Computed values

With r2SCAN, we obtain for ScCoRuSn in F-43m a formation energy from the elements of -0.43 eV/atom. With r2SCAN, we obtain for NiCuAs2 in P-3m1 a bulk resistivity times mean free path along the axis where the product is largest of 15.3 ×10⁻¹⁶ Ω m². With r2SCAN+U, we obtain for doubly ordered perovskite NaYNiWO6 an O 2p orbital occupancy per atom of 5.0 and a band center ε_2p − E_VBM of occupied O states of -2.54 eV. With r2SCAN+U, we obtain for CsRb2UBr6 in P21/c a magnetic polarization J of 0.081 T. Calculations on Mg4AgZn2 in R-3m with r2SCAN yield an interband part of Im ε(ω) at a photon energy of 3 eV of 8.3 and an interband part of Im ε(ω) at a photon energy of 5 eV of 1.6. Calculations on 1T-Gd2CCl2 with r2SCAN+rVV10 yield a net spin moment of 0.00 μB/atom. Calculations on RbAgB2Cl8 in R-3 with HSE06 yield a calculated minimum vertical gap between the valence and conduction bands of 5.92 eV and a calculated band gap in the presence of spin-orbit coupling of 5.73 eV. With r2SCAN, we obtain for Zr4MoC5 in R-3m an average atomic basin volume of zirconium from Bader analysis of 11.3 Å^3, an average atomic basin volume of molybdenum from Bader analysis of 12.1 Å^3 and an average atomic basin volume of carbon from Bader analysis of 13.4 Å^3. Calculations on CaNiO3 in I4/mcm with r2SCAN+U yield a bulk resistivity times mean free path along the axis where the product is largest of 23.8 ×10⁻¹⁶ Ω m² and a degree of spin polarization of the current of 100 %. Calculations on CuZn7 in Fm-3m with r2SCAN yield a volume per atom of 13.7 Å³ per atom. Calculations on BeCl2 in I41/acd with r2SCAN shifted to the HSE06 gap yield a direct absorption edge (α = 1 μm⁻¹) of 8.29 eV, a calculated absorption onset relative to the band gap of 0.47 eV, a direct absorption edge (α = 10 μm⁻¹) of 8.58 eV, a coefficient of direct absorption for 589 nm light of 0.00 per μm and an ideal solar conversion efficiency of a 0.5 micron thick PV cell without phonon-assisted absorption of 0.0 %. Calculations on NaAuS3 in C2/c with r2SCAN shifted to the HSE06 gap yield a long-wavelength limit of the optical refractive index n_∞ of 2.32, an ε_∞ of 5.40, an index of refraction at 589 nm of 2.50, a long-wavelength birefringence of 0.546, an optical birefringence at 589 nm of 0.684 and a direct absorption edge (α = 1 μm⁻¹) of 2.77 eV. With r2SCAN+rVV10, we obtain for Ba2GeBiAs in P21/m a stiffness coefficient c44 of 15.6 GPa, a stiffness coefficient c55 of 5.3 GPa, a stiffness coefficient c66 of 10.5 GPa, a stiffness coefficient c15 of -0.3 GPa, a stiffness coefficient c25 of 0.4 GPa and a stiffness coefficient c35 of 1.6 GPa. With r2SCAN+rVV10, we obtain for Rb4Te2S5 in Cm a formation energy relative to the convex hull of 62 meV per atom, a cohesive energy per atom of 3.03 eV/atom, a mass density of 3.37 g cm⁻³ and a formation enthalpy with spin-orbit coupling of -0.868 eV/atom. Calculations on YCrBr6 in C2 with r2SCAN+U+rVV10 yield a net spin moment of 0.38 μB/atom. With r2SCAN, we obtain for SrTiGeO5 in P21/c an electric field gradient V_zz at Sr of 10.2 ×10²¹ V/m², an electric field gradient asymmetry η at the strontium nucleus of 0.09, a size of the Sr NMR quadrupolar coupling C_Q of 75.2 MHz, a highest pure quadrupole resonance frequency of strontium of 12.5 MHz, an electric field gradient V_zz at Ti of -8.44 ×10²¹ V/m² and an electric field gradient asymmetry η at the titanium nucleus of 0.21.